| formula | system | functional | remark | Al 2p3/2 BE shift from the substrate signal [eV] |
|---|---|---|---|---|
| clean AlN(10-10) surface | surface Al atom (bonded to H and 3 N; 0.1 Å above the adsorbate-free surface's top heavy atom) beside reacted SiH3(NMe2) (split into C2H8NSi (on Al and N) and H (on Al)), coverage 1.08 per nm² | HSE06 ΔSCF on r²SCAN+rVV10 geometries | its lab check passed, but had no case like this; other products may be lower | 0.53 |